Q: What does PET-OMat-S (machine-learned potential) give for Zr2RuZn intermetallic (P4/mmm, No. 123) (remark: without LO-TO splitting)?
A: The highest zone-center phonon is 218 cm-1.

Task: estimate the hybrid DFT (HSE06) result for barium lanthanum zinc silicide (BaLaZn2Si2) (P-3m1, No. 164) (biaxially strained by +2% in the (0001) plane) (remark: without LO-TO splitting).
Answer: highest zone-center phonon 277 cm-1

Task: estimate the hybrid DFT (HSE06) result for La3Mg2Ga intermetallic (P-3m1, No. 164) (in the La3In2Ga lattice) (remark: without LO-TO splitting).
Answer: highest zone-center phonon 207 cm-1

Q: What does hybrid DFT (HSE06) give for MgVO3 (Cmcm) (-3% uniaxial strain along [001], other dimensions held) (remark: without LO-TO splitting)?
A: The highest zone-center phonon is 1037 cm-1.

Q: What does DFT (r2SCAN) give for InAl3P3Sb (Pmm2, No. 25) (biaxially strained by -1.5% in the (001) plane) (remark: without LO-TO splitting)?
A: The highest zone-center phonon is 440 cm-1.

Q: What does hybrid DFT (HSE06) give for Ag8Al intermetallic (I4/mmm, No. 139) (remark: without LO-TO splitting)?
A: The highest zone-center phonon is 183 cm-1.

Task: estimate the DFT (r2SCAN) result for platinum digermanide (PtGe2) (Fm-3m, No. 225) (in the PtSn2 lattice) (remark: without LO-TO splitting).
Answer: highest zone-center phonon 76 cm-1

Task: estimate the DFT (r2SCAN) result for HfRu2Ge (P4/mmm) (remark: without LO-TO splitting).
Answer: highest zone-center phonon 237 cm-1

Task: estimate the AM05 result for Ag4HF3 (Pm-3m, No. 221) (remark: without LO-TO splitting).
Answer: highest zone-center phonon 267 cm-1

Q: What does hybrid DFT (HSE06) give for CdZn3SSe3 (P3m1, No. 156) (remark: without LO-TO splitting)?
A: The highest zone-center phonon is 313 cm-1.

Q: What does DFT (r2SCAN) give for Rh3Cu6InSn2 intermetallic (C2/m, No. 12) (under +3% shear between [010] and [100]) (remark: without LO-TO splitting)?
A: The highest zone-center phonon is 235 cm-1.

Task: estimate the hybrid DFT (HSE06) result for CuAlTe2 (I-42d) (+1.5% biaxial strain in the (100) plane) (remark: without LO-TO splitting).
Answer: highest zone-center phonon 322 cm-1

Task: estimate the DFT-PBEsol result for LaPtSn intermetallic (P-6m2, No. 187) (biaxially strained by -1.2% in the (11-20) plane) (remark: without LO-TO splitting).
Answer: highest zone-center phonon 179 cm-1

Q: What does hybrid DFT (HSE06) give for silver silicide (Ag7Si) (Fm-3m, No. 225) (remark: without LO-TO splitting)?
A: The highest zone-center phonon is 174 cm-1.

Q: What does DFT-PBEsol give for HfTaRh6 intermetallic (P4/mmm, No. 123) (remark: without LO-TO splitting)?
A: The highest zone-center phonon is 234 cm-1.

Task: estimate the PET-OMat-S+D3(BJ) (machine-learned potential) result for MgZn3Se2Te2 (P3m1, No. 156) (at a pressure of 4 GPa) (remark: without LO-TO splitting).
Answer: highest zone-center phonon 352 cm-1

Q: What does DFT (r2SCAN) give for Ni2AgGa2 intermetallic (P-3m1, No. 164) (in the Pt2AgGa2 lattice) (remark: without LO-TO splitting)?
A: The highest zone-center phonon is 165 cm-1.

Task: estimate the PET-OMAD-S (machine-learned potential) result for PbSe2 (I4/mcm) (+1.5% uniaxial strain along [100]) (remark: without LO-TO splitting).
Answer: highest zone-center phonon 250 cm-1

Q: What does DFT-PBEsol give for NbRh2Hg intermetallic (I4/mmm, No. 139) (biaxially strained by +1% in the (001) plane) (remark: without LO-TO splitting)?
A: The highest zone-center phonon is 183 cm-1.

Q: What does DFT (r2SCAN) give for Rb2Sn2PSb (P3m1, No. 156) (remark: without LO-TO splitting)?
A: The highest zone-center phonon is 266 cm-1.

Q: What does DFT (r2SCAN) give for LiSrZnF6 (P312) (remark: without LO-TO splitting)?
A: The highest zone-center phonon is 465 cm-1.

Q: What does MACE-MPA-0 (machine-learned potential) give for Nb4Mo3Pt intermetallic (Pmmm, No. 47) (remark: without LO-TO splitting)?
A: The highest zone-center phonon is 239 cm-1.

In the lab, unstrained C (diamond, Fd-3m) shows a highest zone-centre phonon of 1332 cm⁻¹ (single crystal, T2g, Raman).
Task: estimate the r2SCAN+rVV10 result for 3R graphite (carbon) (ε_[11-20] = +1%, uniaxial) (remark: without LO-TO splitting).
Answer: highest zone-center phonon 1576 cm-1

Task: estimate the DFT-PBEsol result for thallous nitrate (TlNO3) (R3m, No. 160) (remark: without LO-TO splitting).
Answer: highest zone-center phonon 1324 cm-1